* Ni4Ta3 (space group I4/mmm), (100) surface plane, 4.7 Å thick: r²SCAN+rVV10 electron work function 4.23 eV
* W2TaB4 (space group Immm), (010) surface plane, 8.0 Å thick: HSE06 electron work function 4.83 eV